Calculated properties

Compound & Case & Theory & Remark & Nearest-neighbour C_ads–Ru_surf distance [Å] & Nearest-neighbour N_ads–Ru_surf distance [Å] & Maximum C-N bond length within the adsorbate [Å] & Intra-adsorbate C–C bond length [Å] & C–H bond distance in the adsorbate [Å] \\
\hline
CNC(CH₂)NC on Ru(0001) with 7.9 preadsorbed CH per nm² & in-plane cell area 1.02 nm² & rev-vdW-DF2 & the layer rearranges into a lower form than its reference; the layer has a lower arrangement that the search missed & 2.00 & 2.19 & 1.40 & 1.45 & 1.09 \\